Calculated properties

crystal	symmetry	system	theory	remark	result
adsorbed SiBr2CH3 on Si-terminated C54-TiSi2(111)	-	-	optB88-vdW//rev-vdW-DF2	the same calculation in rev-vdW-DF2 missed its lab check	formation energy (against CH4(g), SiH4(g), HBr(g) and H2(g)) -2.35 eV
gaseous TiMeF⁺	-	doublet, cation of: fluoro(methyl)titanium	ωB97X-D3(BJ)	-	Ti-C distance 2.004 Å; Ti-F distance 1.725 Å; C-Ti-F angle 119 degrees
gaseous Si(vinyl)Cl2	-	name: dichloro(vinyl)silicon	ωB97M-V//ωB97X-D3(BJ)	not checked against measurements	vertical ionization energy 8.14 eV; adiabatic ionization energy 6.98 eV; vertical electron affinity 1.46 eV; adiabatic electron affinity 2.41 eV; anion vertical detachment energy 3.20 eV
gas-phase dissociation PH2Ph⁺ → PH2⁺ + Ph	-	-	ωB97M-V//ωB97X-D3(BJ)	not checked against measurements	dissociation energy at 0 K 4.89 eV
one N atom replacing one O atom in amorphous In-Ga-Zn oxide (In:Ga:Zn atomic ratio 1:3:2)	-	O site with d(O–Ga) = 1.84 Å, d(O–Zn) = 1.88 Å, d(O–In) = 2.22 Å in the defect-free cell	DFT-r2SCAN	a learned potential made the glass; not checked against measurements, and a related check on crystals missed; one site in one model	reaction energy of filling the O vacancy (negative if favourable) (from ½N2, charge 0 when empty and -1 when filled, Fermi level at the conduction band minimum) -0.46 eV; reaction energy of filling the O vacancy (negative if favourable) (from ½N2, charge +2 when empty and -1 when filled, Fermi level at the conduction band minimum) -0.87 eV
Al3Ni	Pnma	off-center substitutional Cl at the Ni site	DFT-PBEsol	not checked against measurements	formation energy relative to that of Cl's most stable site (extreme Al-rich limit, where a native defect costs no energy) 0.00 eV; formation energy relative to that of Cl's most stable site (extreme Ni-rich limit, where a native defect costs no energy) 1.71 eV; formation energy relative to that of Cl's most stable site (chemical potentials midway between their two extremes) 0.48 eV
surface-bound CH2CHCH2 on the (321) facet of molybdenum	-	in-plane cell area 1.11 nm²	r2SCAN+rVV10//rev-vdW-DF2	-	mean formation energy per adsorbate (0.9 per nm², against CH4(g) and H2(g)) 1.12 eV; mean formation energy per adsorbate (1.8 per nm², against CH4(g) and H2(g)) 1.11 eV; mean formation energy per adsorbate (2.7 per nm², against CH4(g) and H2(g)) 1.19 eV; mean formation energy per adsorbate (3.6 per nm², against CH4(g) and H2(g)) 1.33 eV; mean formation energy per adsorbate (4.5 per nm², against CH4(g) and H2(g)) 1.80 eV; mean formation energy per adsorbate (5.4 per nm², against CH4(g) and H2(g)) 2.15 eV
otherwise H-covered Si(001)-2×1	-	reaction Si2H5* + H* → SiH2* + SiH4(g) (elimination from an adsorbed fragment; the group's SiH3 leaves with the other site's H) at neighbouring atoms of two dimers in one row (Ge-Si2H5 and Ge-H), 2.36 nm² cell	r2SCAN+rVV10	-	zero-point correction to the activation barrier -0.08 eV; zero-point correction to the reaction energy (to the separated products) -0.04 eV
amorphous InGaZnO4	-	O atom (bonded to 1 In, 2 Ga and 1 Zn; 2.47 Å from the defect) at an O vacancy holding one H (charge -1; as H on metal; the missing O was bonded to 1 In, 1 Ga and 1 Zn; nearest metals In at 1.5 Å, Ga at 1.6 Å, Ga at 2.6 Å, Ga at 3.5 Å and Ga at 3.6 Å)	HSE06 on r2SCAN geometries	such values missed their lab check; a learned potential made the glass; the structure isn't a minimum in HSE06; metals trap two of the electrons, and in HSE06 such forms are almost never as stable as charge +1	quadrupole coupling C_Q of ¹⁷O 1.82 MHz
gas-phase formation of WF5I and AlFI2 from WF6 and AlI3 via ligand exchange	-	-	transition-state theory with Eckart tunneling on ωB97M-V//ωB97X-D3(BJ) (ωB97X-V for some structures)	not checked against measurements; part of the path wasn't followed, so the barrier may be higher	log10 of the rate constant in cm³ molecule⁻¹ s⁻¹ (100 °C, high-pressure limit) -18.5; log10 of the rate constant in cm³ molecule⁻¹ s⁻¹ (200 °C, high-pressure limit) -17.7; log10 of the rate constant in cm³ molecule⁻¹ s⁻¹ (300 °C, high-pressure limit) -17.1; log10 of the rate constant in cm³ molecule⁻¹ s⁻¹ (400 °C, high-pressure limit) -16.7
gaseous HfH2F2	-	name: difluorodihydridohafnium	PBE0-D3(BJ)//ωB97X-D3(BJ)	not checked against measurements	vertical ionization energy 11.16 eV; adiabatic ionization energy (the cation is rearranged) 9.27 eV; vertical electron affinity 0.27 eV; adiabatic electron affinity 0.36 eV; anion vertical detachment energy 1.09 eV
dissociative electron capture by gaseous BClBr to give BBr⁻ and atomic chlorine	-	-	B2GP-PLYP-D3(BJ)//ωB97X-D3(BJ)	not checked against measurements	thermochemical threshold energy at 0 K 3.41 eV